According to r²SCAN molecular dynamics, the W knock-on in Se2W (2H form, one trajectory with 17.2 eV transferred to an atom bound to 6 selenium atoms, supercell of 150 atoms at 0 K on the r2SCAN+rVV10 lattice, initial momentum approx. 3° off [0001] and 48° off the direction toward a bonded neighbour, its line passing 0.2 Å from the Se site 4.9 Å further on) has a final number of selenium vacancies (V_Se) of 0.00, a final number of tungsten vacancies (V_W) of 1, a final count of defect atoms (interstitials + shifted atoms + antisites) of 1, a number of same-species replacements of 0.00 and a distance between the initial and final positions of the primary knock-on atom (PKA) of 2.5 Å.